First-principles data

Compound	Symmetry	Method	Maximum longitudinal piezoelectric modulus e [C m⁻²]	max. longitudinal piezo coefficient d [pC/N]	Largest piezoelectric shear constant d [pC/N]	Absolute value of the hydrostatic piezoelectric modulus d$_h$ [pC/N]	Maximum longitudinal piezoelectric voltage coefficient [mV m/N]	Largest electromechanical coupling k_t² [%]
Cu$_3$VTe$_3$Se	No. 160	r2SCAN meta-GGA	0.21	4.6	7.0	1.4	52.0	0.8